Calculated properties

| crystal | space group | system | method | remark | result |
|---|---|---|---|---|---|
| BiSbSeTe2 | P1 | - | PBEsol | - | lattice parameter a 4.243 Å; cell length b 7.342 Å; lattice parameter c 10.20 Å |
| As2BeGe | R3m | - | r²SCAN | doubtful: it includes the strain energy of another functional's geometry | formation energy per atom -0.19 eV atom⁻¹ |
| chalcopyrite MgP2Sn | - | - | PBEsol | - | calculated bandgap 1.20 eV |
| KPt2S3 | R-3m | neutral Pt self-interstitial (Pt_i), 24 atoms per supercell, pure elements as reference | WC | doubtful: it includes the strain energy of another functional's geometry | ΔEf 1.10 eV |
| LiBiO3 | R-3c | (11-20) surface, 5.4 Å film | PBE | doubtful: it includes the strain energy of another functional's geometry | specific surface energy 0.99 J m⁻² |
| Ga3PSb2 (100) | Imm2 | film thickness 4.2 Å | PBEsol | - | specific surface energy 0.50 J m⁻² |
| AlN3Sc2 | C2/c | - | RPBE | - | calculated lowest direct band-gap energy E_dir 1.598 eV |
| rhombohedral boron nitride | - | 2D form, thickness of 3 layers | LDA | - | CBM effective mass 0.49 mₑ |
| GeO8Si2Sn | Immm | neutral O-site vacancy (V_O) (next to 2 Si), 36 atoms per supercell, pure elements as reference | r²SCAN | - | ΔEf 4.27 eV |
| WMoGeSi3 | Amm2 | (010) surface, 6.8 Å film | WC | - | N(E) within ~0.2 eV of EF 0.680 states/eV per atom |
| WMoTe4 | C2/m | sheet, 2 layers | rev-vdW-DF2 | - | ionization potential (IP) 4.97 eV |
| rutile cobalt fluoride | - | Co-site Fe (Fe_Co), -1.6% biaxial strain in the (001) plane, 1/8 doping | PBEsol | - | energy of substitution -0.58 eV |
| Au2BiIn | P-6m2 | In-site Cd (Cd_In), site fraction 1/8 | r²SCAN | doubtful | energy of substitution 0.00 eV |
| LaO8Ta2Y | P2 | - | PBEsol | - | cell volume per atom 12.8 Å³/atom |
| AlInN6Sc2Y2 | P2/m | - | PBEsol | doubtful: the cell and its end members may not have kept one structure | enthalpy of mixing ΔH_mix from the P2/m end members YScInN3 and YScAlN3 52.22 meV per atom |
| HfTa2C3 | C2/m | Nb substituting for Ta, 1 in 10 | r²SCAN | - | N(E) within ~0.4 eV of EF 0.261 states/eV per atom |